a vacuum-separated Hf₀.₅Zr₀.₅O₂ (111) slab containing 5 cation planes and constructed from the non-centrosymmetric orthorhombic structure (space group Pca2_1) ([001] polar axis, Hf and Zr on alternating atomic planes, HF adsorbed on both surfaces at 4 per 45 Å² each) was studied in r2SCAN+rVV10 (remark: not checked against measurements), where its mean cation–anion bond length in cation layer 1 (numbered from the positively polarized face) equals 2.115 angstrom, its mean cation–anion bond length in cation layer 2 (numbered from the positively polarized face) equals 2.134 angstrom, its mean cation–anion bond length in cation layer 3 (numbered from the positively polarized face) equals 2.132 angstrom, its mean cation–anion bond length in cation layer 4 (numbered from the positively polarized face) equals 2.131 angstrom and its mean cation–anion bond length in cation layer 5 (numbered from the positively polarized face) equals 2.111 angstrom. a free-standing (-111) film of 8 cation layers cut from monoclinic (P21/c) HfO2 (with 4 H2O taken up on each face per 44 Å² cell) was studied in r2SCAN+rVV10 (remark: not checked against measurements), where its average nearest-neighbour bond length in cation plane 1 counted inwards from the surface (mean of upper and lower faces) equals 2.134 angstrom, its average nearest-neighbour bond length in cation plane 2 counted inwards from the surface (mean of upper and lower faces) equals 2.125 angstrom, its average nearest-neighbour bond length in cation plane 3 counted inwards from the surface (mean of upper and lower faces) equals 2.125 angstrom and its average nearest-neighbour bond length in cation plane 4 counted inwards from the surface (mean of upper and lower faces) equals 2.125 angstrom. a free-standing (111) film of 5 cation layers cut from cubic P-43m ZrO2 (at -1.5% biaxial strain, bare, held to its symmetry) was studied in r2SCAN+rVV10 (remark: not checked against measurements; keeps its phase only while its symmetry is held), where its mean cation–anion bond length in cation layer 1 (numbered from the positively polarized face) equals 2.178 angstrom, its mean cation–anion bond length in cation layer 2 (numbered from the positively polarized face) equals 2.174 angstrom, its mean cation–anion bond length in cation layer 3 (numbered from the positively polarized face) equals 2.175 angstrom, its mean cation–anion bond length in cation layer 4 (numbered from the positively polarized face) equals 2.172 angstrom and its mean cation–anion bond length in cation layer 5 (numbered from the positively polarized face) equals 2.177 angstrom.